## single F atom inserted into amorphous Ru37Ta37N26, mean over cells, migration-limiting transition state of the easiest endless route
DFT (r2SCAN) results
remark: a learned potential made the glass
distance from F to the nearest host atom: 2.08 Å
CN(F): 3.3